NaIrSe2(10-12) surface (P-3m1) by r2SCAN+rVV10 -> surface energy 0.82 J/m²
Ba6Ga2O(11-1) surface (P2_1/c) by r²SCAN -> surface energy 0.41 J/m²
BaNbS3(11-20) surface (P6_3/mmc) by r2SCAN+rVV10 -> surface energy 0.50 J/m²
barium metaniobate(021) surface (C222_1) by r²SCAN -> surface energy 1.00 J/m²
LaSnH(021) surface (Cmcm) by r²SCAN -> surface energy 0.80 J/m²
Ta6Zn7(11-26) surface (R-3m) by r²SCAN -> surface energy 2.39 J/m²
anti-ThCr2Si2-type La2BiO2(105) surface by r²SCAN (remark: perhaps lowered by a distortion) -> surface energy 0.81 J/m²
ThMoSn2(011) surface (Pnma) by r2SCAN+rVV10 -> surface energy 1.14 J/m²
Ti5Ir (Cmmm), (061) surface by r²SCAN -> surface energy 2.18 J/m²
NaAu4Cd2(112) surface (I4/mmm) by r²SCAN -> surface energy 0.72 J/m²
Y2Au2Zn15(11-20) surface (R-3m) by r²SCAN -> surface energy 1.23 J/m²
WC-type HfS (P-6m2), (10-12) surface by r2SCAN+rVV10 -> surface energy 2.01 J/m²
CaAg2Bi2(001) surface (P4/nmm) by r2SCAN+rVV10 -> surface energy 0.55 J/m²
V2RhIr5(113) surface (P4/mmm) by r²SCAN -> surface energy 3.00 J/m²
Fe13Ge3(110) surface (Pm-3m) by r²SCAN -> surface energy 1.95 J/m²
SrAu2Se2(110) surface (I4_1/amd) by r²SCAN (remark: may be polar) -> surface energy 0.79 J/m²
CaCoC2 (Amm2), (100) surface by r²SCAN -> surface energy 1.38 J/m²
InNbTeO5(TeO3) (Pca21), (001) surface by r2SCAN+rVV10 (remark: may be polar) -> surface energy 1.22 J/m²
MgB(0001) surface (R-3m) by r²SCAN -> surface energy 0.94 J/m²
boron monosulfide(0001) surface (P6_3/mmc) by r2SCAN+rVV10 -> surface energy 0.15 J/m²
M'-holmium tantalate(11-1) surface by r²SCAN -> surface energy 1.01 J/m²
Sc2Tc(001) surface (I4/mmm) by GGA-PBEsol -> surface energy 0.83 J/m²
K2PdC2(10-10) surface (P-3m1) by r2SCAN+rVV10 -> surface energy 0.34 J/m²
Sr4In2N(101) surface (I4_1/amd) by r²SCAN -> surface energy 0.60 J/m²
cubic strontium fluoride(111) surface (Fm-3m) by r2SCAN+U+rVV10 -> surface energy 0.54 J/m² [expt.: surface energy = 0.42 J/m² (single crystal, (111) face, cleavage)]
In15SnO24 (R-3), (0001) surface by r²SCAN -> surface energy 0.92 J/m²
BeGeN2(100) surface (Pna2_1) by r²SCAN -> surface energy 2.19 J/m²
LaFe2Si2(103) surface (I4/mmm) by r²SCAN -> surface energy 1.28 J/m²
KTP-type silver titanyl phosphate(001) surface by r²SCAN -> surface energy 0.77 J/m²
In31IrTe16Se32 (Cm), (110) surface by r2SCAN+rVV10 -> surface energy 0.49 J/m²
BiAl(BO3)2(10-1) surface (C2) by r²SCAN -> surface energy 0.89 J/m²
Ba12PtAu6(110) surface (Im-3) by r²SCAN -> surface energy 0.28 J/m²